* NaIrIn$_{3}$ [Cmmm]: r2SCAN meta-GGA Ir 5d orbital occupancy per atom 8.2, centroid of the occupied Ir 5d PDOS (E$_{F}$ = 0) -2.31 eV, In 5s orbital occupancy per atom 1.2, centroid of the occupied In 5s PDOS (E$_{F}$ = 0) -5.56 eV, In 5p orbital occupancy per atom 2.0, centroid of the occupied In 5p PDOS (E$_{F}$ = 0) -3.07 eV
* La$_{3}$Rh$_{2}$In$_{3}$ [C2/m]: r2SCAN meta-GGA In 5s orbital occupancy per atom 1.2, centroid of the occupied In 5s PDOS (E$_{F}$ = 0) -5.65 eV, In 5p orbital occupancy per atom 2.0, centroid of the occupied In 5p PDOS (E$_{F}$ = 0) -1.97 eV
* Rh3ZnGa2 [P-3m1]: r2SCAN meta-GGA Rh 4d orbital occupancy per atom 8.5, centroid of the occupied Rh 4d PDOS (E$_{F}$ = 0) -2.65 eV, Zn 3d orbital occupancy per atom 10, centroid of the occupied Zn 3d PDOS (E$_{F}$ = 0) -7.30 eV, Ga 4s orbital occupancy per atom 1.1, centroid of the occupied Ga 4s PDOS (E$_{F}$ = 0) -7.70 eV
* Mo$_{2}$RhIr [Pmm2]: r2SCAN meta-GGA Mo 4d orbital occupancy per atom 5.2, centroid of the occupied Mo 4d PDOS (E$_{F}$ = 0) -2.67 eV, Rh 4d orbital occupancy per atom 8.1, centroid of the occupied Rh 4d PDOS (E$_{F}$ = 0) -3.13 eV, Ir 5d orbital occupancy per atom 7.8, centroid of the occupied Ir 5d PDOS (E$_{F}$ = 0) -3.47 eV